First-principles data

| compound | symmetry | system | method | remark | result |
|---|---|---|---|---|---|
| diamond (C) | - | substitutional S dopant (S_C), charge +2, no free-carrier scattering, 1e20 defects/cm³ | HSE06 (partly with r2SCAN force constants) + T-matrix and Boltzmann transport | the same calculation in r2SCAN missed its lab check on dopants that give free carriers; from a small supercell, whose images affect the defect strongly | average inverse relaxation time for phonon-defect scattering at 4 THz (force-constant change ΔK only) 0.025 ns⁻¹; average inverse relaxation time for phonon-defect scattering at 6 THz (force-constant change ΔK only) 0.13 ns⁻¹; average inverse relaxation time for phonon-defect scattering at 8 THz (force-constant change ΔK only) 0.47 ns⁻¹; average inverse relaxation time for phonon-defect scattering at 12 THz (force-constant change ΔK only) 2.8 ns⁻¹; average inverse relaxation time for phonon-defect scattering at 16 THz (force-constant change ΔK only) 16 ns⁻¹; average inverse relaxation time for phonon-defect scattering at 24 THz (force-constant change ΔK only) 39 ns⁻¹ |
| zinc-blende InP | F-43m | substitutional Ag impurity at the In site (Ag_In), charge -2, no free-carrier scattering, 1e20 defects/cm³ | PBEsol (partly with r2SCAN force constants) + T-matrix and Boltzmann transport | the same calculation in r2SCAN missed its lab check on dopants that give free carriers; the defect's scattering is probably a little low; the change in the bonds probably reaches beyond the atoms calculated | average inverse relaxation time for phonon-defect scattering at 0.5 THz (force-constant change ΔK only) 0.033 ns⁻¹; average inverse relaxation time for phonon-defect scattering at 1 THz (force-constant change ΔK only) 1.1 ns⁻¹; average inverse relaxation time for phonon-defect scattering at 1.5 THz (force-constant change ΔK only) 28 ns⁻¹; average inverse relaxation time for phonon-defect scattering at 2 THz (force-constant change ΔK only) 39 ns⁻¹; average inverse relaxation time for phonon-defect scattering at 3 THz (force-constant change ΔK only) 3.2 ns⁻¹ |
| wurtzite GaN | - | substitutional Si impurity at the Ga site (Si_Ga), charge +1, no free-carrier scattering, 1e20 defects/cm³ | HSE06 (partly with r2SCAN force constants) + T-matrix and Boltzmann transport | the same calculation in r2SCAN missed its lab check on dopants that give free carriers; the defect's scattering is probably a little low | average inverse relaxation time for phonon-defect scattering at 1 THz (force-constant change ΔK only) 0.0088 ns⁻¹; average inverse relaxation time for phonon-defect scattering at 1.5 THz (force-constant change ΔK only) 0.045 ns⁻¹; average inverse relaxation time for phonon-defect scattering at 2 THz (force-constant change ΔK only) 0.15 ns⁻¹; average inverse relaxation time for phonon-defect scattering at 3 THz (force-constant change ΔK only) 0.92 ns⁻¹; average inverse relaxation time for phonon-defect scattering at 4 THz (force-constant change ΔK only) 4.2 ns⁻¹; average inverse relaxation time for phonon-defect scattering at 6 THz (force-constant change ΔK only) 27 ns⁻¹ |
| 3C-SiC | F-43m | Mo on Si's site, charge +2, no free-carrier scattering, 1e20 defects/cm³ | PBEsol (partly with r2SCAN force constants) + T-matrix and Boltzmann transport | the same calculation in r2SCAN missed its lab check on dopants that give free carriers; the defect's scattering is probably a little low; from a small supercell, whose images affect the defect strongly | average inverse relaxation time for phonon-defect scattering at 2 THz (force-constant change ΔK only) 0.24 ns⁻¹; average inverse relaxation time for phonon-defect scattering at 3 THz (force-constant change ΔK only) 1.2 ns⁻¹; average inverse relaxation time for phonon-defect scattering at 4 THz (force-constant change ΔK only) 3.9 ns⁻¹; average inverse relaxation time for phonon-defect scattering at 6 THz (force-constant change ΔK only) 18 ns⁻¹; average inverse relaxation time for phonon-defect scattering at 8 THz (force-constant change ΔK only) 60 ns⁻¹; average inverse relaxation time for phonon-defect scattering at 12 THz (force-constant change ΔK only) 59 ns⁻¹ |
| wurtzite ZnO | P63mc | Sb on Zn's site, charge +1, no free-carrier scattering, 1e20 defects/cm³ | HSE06 (partly with r2SCAN force constants) + T-matrix and Boltzmann transport | the same calculation in r2SCAN missed its lab check on dopants that give free carriers; the defect's scattering is probably a little low; the longest shear waves are probably too slow | average inverse relaxation time for phonon-defect scattering at 0.5 THz (force-constant change ΔK only) 0.65 ns⁻¹; average inverse relaxation time for phonon-defect scattering at 1 THz (force-constant change ΔK only) 12 ns⁻¹ |
| monoclinic Ga2O3 | - | substitutional Si impurity at the Ga site (Si_Ga), tetrahedral Ga site, charge +1, no free-carrier scattering, 1e20 defects/cm³ | r2SCAN + T-matrix and Boltzmann transport | this method missed its lab check on dopants that give free carriers; the defect's scattering is probably a little low; the longest shear waves are probably too slow | average inverse relaxation time for phonon-defect scattering at 1 THz (force-constant change ΔK only) 0.15 ns⁻¹ |
| zinc-blende BP | - | substitutional Cr impurity at the B site (Cr_B), neutral, 3 unpaired electrons, 1e20 defects/cm³ | r2SCAN + T-matrix and Boltzmann transport | this method missed its lab check; leaves out scattering by the defect's spin or reorientation; rough, as its electronic state depends on the k-points | average inverse relaxation time for phonon-defect scattering at 1.5 THz (force-constant change ΔK only) 4.4 ns⁻¹; average inverse relaxation time for phonon-defect scattering at 2 THz (force-constant change ΔK only) 27 ns⁻¹; average inverse relaxation time for phonon-defect scattering at 3 THz (force-constant change ΔK only) 940 ns⁻¹; average inverse relaxation time for phonon-defect scattering at 4 THz (force-constant change ΔK only) 110 ns⁻¹; average inverse relaxation time for phonon-defect scattering at 6 THz (force-constant change ΔK only) 160 ns⁻¹; average inverse relaxation time for phonon-defect scattering at 8 THz (force-constant change ΔK only) 170 ns⁻¹ |
| ZnInGaO4 | R3m | substitutional Fe impurity at the Ga site (Fe_Ga), ordered model, charge +1, 4 unpaired electrons, no free-carrier scattering, 1e20 defects/cm³ | r2SCAN + T-matrix and Boltzmann transport | this method missed its lab check on dopants that give free carriers; the defect's scattering is probably a little low; leaves out scattering by the defect's spin or reorientation; the change in the bonds probably reaches beyond the atoms calculated; the real, disordered material conducts heat much less well | average inverse relaxation time for phonon-defect scattering at 0.5 THz (force-constant change ΔK only) 0.0038 ns⁻¹; average inverse relaxation time for phonon-defect scattering at 1 THz (force-constant change ΔK only) 0.048 ns⁻¹; average inverse relaxation time for phonon-defect scattering at 1.5 THz (force-constant change ΔK only) 0.21 ns⁻¹; average inverse relaxation time for phonon-defect scattering at 2 THz (force-constant change ΔK only) 0.68 ns⁻¹; average inverse relaxation time for phonon-defect scattering at 3 THz (force-constant change ΔK only) 16 ns⁻¹; average inverse relaxation time for phonon-defect scattering at 4 THz (force-constant change ΔK only) 17 ns⁻¹ |
| diamond cubic Si | Fd-3m | Se on Si's site, charge +1, 1 unpaired electron, no free-carrier scattering, 1e20 defects/cm³ | HSE06 (partly with r2SCAN force constants) + T-matrix and Boltzmann transport | the same calculation in r2SCAN missed its lab check on dopants that give free carriers; leaves out scattering by the defect's spin or reorientation; from a small supercell, whose images affect the defect strongly | average inverse relaxation time for phonon-defect scattering at 1 THz (force-constant change ΔK only) 0.22 ns⁻¹; average inverse relaxation time for phonon-defect scattering at 1.5 THz (force-constant change ΔK only) 1.3 ns⁻¹; average inverse relaxation time for phonon-defect scattering at 2 THz (force-constant change ΔK only) 5.2 ns⁻¹; average inverse relaxation time for phonon-defect scattering at 3 THz (force-constant change ΔK only) 78 ns⁻¹; average inverse relaxation time for phonon-defect scattering at 4 THz (force-constant change ΔK only) 110 ns⁻¹; average inverse relaxation time for phonon-defect scattering at 6 THz (force-constant change ΔK only) 62 ns⁻¹ |
| ZB GaAs | - | substitutional Au impurity at the Ga site (Au_Ga), charge -2, no free-carrier scattering, 1e20 defects/cm³ | HSE06 (partly with r2SCAN force constants) + T-matrix and Boltzmann transport | the same calculation in r2SCAN missed its lab check on dopants that give free carriers; the defect's scattering is probably a little low; from a small supercell, whose images affect the defect strongly | average inverse relaxation time for phonon-defect scattering at 0.5 THz (force-constant change ΔK only) 0.018 ns⁻¹; average inverse relaxation time for phonon-defect scattering at 1 THz (force-constant change ΔK only) 0.42 ns⁻¹; average inverse relaxation time for phonon-defect scattering at 1.5 THz (force-constant change ΔK only) 12 ns⁻¹; average inverse relaxation time for phonon-defect scattering at 2 THz (force-constant change ΔK only) 72 ns⁻¹; average inverse relaxation time for phonon-defect scattering at 3 THz (force-constant change ΔK only) 55 ns⁻¹; average inverse relaxation time for phonon-defect scattering at 4 THz (force-constant change ΔK only) 2.6 ns⁻¹ |
| zinc-blende AlP | F-43m | substitutional N impurity at the P site (N_P), neutral, 1e20 defects/cm³ | HSE06 (partly with r2SCAN force constants) + T-matrix and Boltzmann transport | the same calculation in r2SCAN missed its lab check | average inverse relaxation time for phonon-defect scattering at 1 THz (force-constant change ΔK only) 0.0098 ns⁻¹; average inverse relaxation time for phonon-defect scattering at 1.5 THz (force-constant change ΔK only) 0.089 ns⁻¹; average inverse relaxation time for phonon-defect scattering at 2 THz (force-constant change ΔK only) 0.51 ns⁻¹; average inverse relaxation time for phonon-defect scattering at 3 THz (force-constant change ΔK only) 5.7 ns⁻¹; average inverse relaxation time for phonon-defect scattering at 4 THz (force-constant change ΔK only) 29 ns⁻¹; average inverse relaxation time for phonon-defect scattering at 6 THz (force-constant change ΔK only) 120 ns⁻¹ |
| zinc-blende InAs | F-43m | Er on In's site, neutral, 1e20 defects/cm³ | HSE06 (partly with r2SCAN force constants) + T-matrix and Boltzmann transport | the same calculation in r2SCAN missed its lab check | average inverse relaxation time for phonon-defect scattering at 0.5 THz (force-constant change ΔK only) 0.18 ns⁻¹; average inverse relaxation time for phonon-defect scattering at 1 THz (force-constant change ΔK only) 5.8 ns⁻¹; average inverse relaxation time for phonon-defect scattering at 1.5 THz (force-constant change ΔK only) 53 ns⁻¹; average inverse relaxation time for phonon-defect scattering at 2 THz (force-constant change ΔK only) 22 ns⁻¹ |
| corundum (Al2O3) | - | substitutional W impurity at the Al site (W_Al), charge +3, no free-carrier scattering, 1e20 defects/cm³ | PBEsol (partly with r2SCAN force constants) + T-matrix and Boltzmann transport | the same calculation in r2SCAN missed its lab check on dopants that give free carriers; the defect's scattering is probably a little low | average inverse relaxation time for phonon-defect scattering at 2 THz (force-constant change ΔK only) 1.5 ns⁻¹; average inverse relaxation time for phonon-defect scattering at 3 THz (force-constant change ΔK only) 8.7 ns⁻¹; average inverse relaxation time for phonon-defect scattering at 4 THz (force-constant change ΔK only) 37 ns⁻¹; average inverse relaxation time for phonon-defect scattering at 6 THz (force-constant change ΔK only) 230 ns⁻¹; average inverse relaxation time for phonon-defect scattering at 8 THz (force-constant change ΔK only) 210 ns⁻¹; average inverse relaxation time for phonon-defect scattering at 12 THz (force-constant change ΔK only) 200 ns⁻¹ |
| cubic In2O3 | - | substitutional Li impurity at the In site (Li_In), C2-symmetric In site, charge -2, no free-carrier scattering, 1e20 defects/cm³ | r2SCAN + T-matrix and Boltzmann transport | this method missed its lab check on dopants that give free carriers; the defect's scattering is probably a little low; the change in the bonds probably reaches beyond the atoms calculated; rough, as an atom is too loosely held to be harmonic | average inverse relaxation time for phonon-defect scattering at 0.5 THz (force-constant change ΔK only) 0.12 ns⁻¹; average inverse relaxation time for phonon-defect scattering at 1 THz (force-constant change ΔK only) 21 ns⁻¹; average inverse relaxation time for phonon-defect scattering at 1.5 THz (force-constant change ΔK only) 42 ns⁻¹; average inverse relaxation time for phonon-defect scattering at 2 THz (force-constant change ΔK only) 73 ns⁻¹; average inverse relaxation time for phonon-defect scattering at 3 THz (force-constant change ΔK only) 45 ns⁻¹; average inverse relaxation time for phonon-defect scattering at 4 THz (force-constant change ΔK only) 78 ns⁻¹ |
| periclase (MgO) | - | substitutional Nb impurity at the Mg site (Nb_Mg), neutral, 3 unpaired electrons, 1e20 defects/cm³ | PBEsol (partly with r2SCAN force constants) + T-matrix and Boltzmann transport | the same calculation in r2SCAN missed its lab check; leaves out scattering by the defect's spin or reorientation | average inverse relaxation time for phonon-defect scattering at 2 THz (force-constant change ΔK only) 0.29 ns⁻¹; average inverse relaxation time for phonon-defect scattering at 3 THz (force-constant change ΔK only) 1.4 ns⁻¹; average inverse relaxation time for phonon-defect scattering at 4 THz (force-constant change ΔK only) 4.2 ns⁻¹; average inverse relaxation time for phonon-defect scattering at 6 THz (force-constant change ΔK only) 18 ns⁻¹; average inverse relaxation time for phonon-defect scattering at 8 THz (force-constant change ΔK only) 44 ns⁻¹; average inverse relaxation time for phonon-defect scattering at 12 THz (force-constant change ΔK only) 120 ns⁻¹ |
| zinc-blende BN | - | substitutional Fe impurity at the B site (Fe_B), neutral, 5 unpaired electrons, 1e20 defects/cm³ | PBEsol (partly with r2SCAN force constants) + T-matrix and Boltzmann transport | the same calculation in r2SCAN missed its lab check; leaves out scattering by the defect's spin or reorientation | average inverse relaxation time for phonon-defect scattering at 3 THz (force-constant change ΔK only) 0.16 ns⁻¹; average inverse relaxation time for phonon-defect scattering at 4 THz (force-constant change ΔK only) 0.53 ns⁻¹; average inverse relaxation time for phonon-defect scattering at 6 THz (force-constant change ΔK only) 3.3 ns⁻¹; average inverse relaxation time for phonon-defect scattering at 8 THz (force-constant change ΔK only) 16 ns⁻¹; average inverse relaxation time for phonon-defect scattering at 12 THz (force-constant change ΔK only) 190 ns⁻¹; average inverse relaxation time for phonon-defect scattering at 16 THz (force-constant change ΔK only) 120 ns⁻¹ |
| wurtzite AlN | P63mc | interstitial H, charge -1, no free-carrier scattering, 1e20 defects/cm³ | r2SCAN + T-matrix and Boltzmann transport | this method missed its lab check on dopants that give free carriers; the defect's scattering is probably a little low | average inverse relaxation time for phonon-defect scattering at 2 THz (force-constant change ΔK only) 0.15 ns⁻¹; average inverse relaxation time for phonon-defect scattering at 3 THz (force-constant change ΔK only) 0.73 ns⁻¹; average inverse relaxation time for phonon-defect scattering at 4 THz (force-constant change ΔK only) 2.1 ns⁻¹; average inverse relaxation time for phonon-defect scattering at 6 THz (force-constant change ΔK only) 8.9 ns⁻¹; average inverse relaxation time for phonon-defect scattering at 8 THz (force-constant change ΔK only) 42 ns⁻¹; average inverse relaxation time for phonon-defect scattering at 12 THz (force-constant change ΔK only) 35 ns⁻¹ |
| zinc-blende GeSi | - | P at an interstitial site (P_i), ordered model, charge +1, no free-carrier scattering, 1e20 defects/cm³ | PBEsol (partly with r2SCAN force constants) + T-matrix and Boltzmann transport | the same calculation in r2SCAN missed its lab check on dopants that give free carriers; from a small supercell, whose images affect the defect strongly; the real, disordered material conducts heat much less well; the force constants are rough | average inverse relaxation time for phonon-defect scattering at 0.5 THz (force-constant change ΔK only) 0.0060 ns⁻¹; average inverse relaxation time for phonon-defect scattering at 1 THz (force-constant change ΔK only) 0.12 ns⁻¹; average inverse relaxation time for phonon-defect scattering at 1.5 THz (force-constant change ΔK only) 1.4 ns⁻¹; average inverse relaxation time for phonon-defect scattering at 2 THz (force-constant change ΔK only) 95 ns⁻¹; average inverse relaxation time for phonon-defect scattering at 3 THz (force-constant change ΔK only) 86 ns⁻¹; average inverse relaxation time for phonon-defect scattering at 4 THz (force-constant change ΔK only) 140 ns⁻¹ |
| rutile SnO2 | P42/mnm | Sc on Sn's site, charge -1, no free-carrier scattering, 1e20 defects/cm³ | r2SCAN + T-matrix and Boltzmann transport | this method missed its lab check on dopants that give free carriers; the defect's scattering is probably a little low | average inverse relaxation time for phonon-defect scattering at 1.5 THz (force-constant change ΔK only) 0.093 ns⁻¹; average inverse relaxation time for phonon-defect scattering at 2 THz (force-constant change ΔK only) 0.39 ns⁻¹; average inverse relaxation time for phonon-defect scattering at 3 THz (force-constant change ΔK only) 17 ns⁻¹; average inverse relaxation time for phonon-defect scattering at 4 THz (force-constant change ΔK only) 19 ns⁻¹; average inverse relaxation time for phonon-defect scattering at 6 THz (force-constant change ΔK only) 19 ns⁻¹; average inverse relaxation time for phonon-defect scattering at 8 THz (force-constant change ΔK only) 32 ns⁻¹ |
| zinc-blende AlAs | - | substitutional vanadium impurity at the Al site, neutral, 2 unpaired electrons, 1e20 defects/cm³ | HSE06 (partly with r2SCAN force constants) + T-matrix and Boltzmann transport | the same calculation in r2SCAN missed its lab check; leaves out scattering by the defect's spin or reorientation | average inverse relaxation time for phonon-defect scattering at 0.5 THz (force-constant change ΔK only) 0.012 ns⁻¹; average inverse relaxation time for phonon-defect scattering at 1 THz (force-constant change ΔK only) 0.21 ns⁻¹; average inverse relaxation time for phonon-defect scattering at 1.5 THz (force-constant change ΔK only) 1.3 ns⁻¹; average inverse relaxation time for phonon-defect scattering at 2 THz (force-constant change ΔK only) 5.3 ns⁻¹; average inverse relaxation time for phonon-defect scattering at 3 THz (force-constant change ΔK only) 28 ns⁻¹; average inverse relaxation time for phonon-defect scattering at 4 THz (force-constant change ΔK only) 19 ns⁻¹ |
| cubic BAs | F-43m | substitutional P impurity at the B site (P_B), neutral, 1e20 defects/cm³ | r2SCAN + T-matrix and Boltzmann transport | this method missed its lab check; rough, as its electronic state depends on the k-points | average inverse relaxation time for phonon-defect scattering at 1.5 THz (force-constant change ΔK only) 11 ns⁻¹; average inverse relaxation time for phonon-defect scattering at 2 THz (force-constant change ΔK only) 180 ns⁻¹; average inverse relaxation time for phonon-defect scattering at 3 THz (force-constant change ΔK only) 170 ns⁻¹; average inverse relaxation time for phonon-defect scattering at 4 THz (force-constant change ΔK only) 75 ns⁻¹; average inverse relaxation time for phonon-defect scattering at 6 THz (force-constant change ΔK only) 67 ns⁻¹; average inverse relaxation time for phonon-defect scattering at 8 THz (force-constant change ΔK only) 62 ns⁻¹ |
| hexagonal InN | - | H at an interstitial site (H_i), charge +1, no free-carrier scattering, 1e20 defects/cm³ | HSE06 (partly with r2SCAN force constants) + T-matrix and Boltzmann transport | the same calculation in r2SCAN missed its lab check on dopants that give free carriers; the defect's scattering is probably a little low; from a small supercell, whose images affect the defect strongly; rough, as an atom is too loosely held to be harmonic | average inverse relaxation time for phonon-defect scattering at 0.5 THz (force-constant change ΔK only) 0.013 ns⁻¹; average inverse relaxation time for phonon-defect scattering at 1 THz (force-constant change ΔK only) 0.25 ns⁻¹; average inverse relaxation time for phonon-defect scattering at 1.5 THz (force-constant change ΔK only) 2.0 ns⁻¹; average inverse relaxation time for phonon-defect scattering at 2 THz (force-constant change ΔK only) 17 ns⁻¹; average inverse relaxation time for phonon-defect scattering at 3 THz (force-constant change ΔK only) 45 ns⁻¹; average inverse relaxation time for phonon-defect scattering at 4 THz (force-constant change ΔK only) 34 ns⁻¹ |
| AlSb | F-43m | substitutional Te impurity at the Sb site (Te_Sb), charge +1, no free-carrier scattering, 1e20 defects/cm³ | HSE06 (partly with r2SCAN force constants) + T-matrix and Boltzmann transport | the same calculation in r2SCAN missed its lab check on dopants that give free carriers; the defect's scattering is probably a little low | average inverse relaxation time for phonon-defect scattering at 0.5 THz (force-constant change ΔK only) 0.0018 ns⁻¹; average inverse relaxation time for phonon-defect scattering at 1 THz (force-constant change ΔK only) 0.035 ns⁻¹; average inverse relaxation time for phonon-defect scattering at 1.5 THz (force-constant change ΔK only) 0.50 ns⁻¹; average inverse relaxation time for phonon-defect scattering at 2 THz (force-constant change ΔK only) 2.9 ns⁻¹; average inverse relaxation time for phonon-defect scattering at 3 THz (force-constant change ΔK only) 2.2 ns⁻¹ |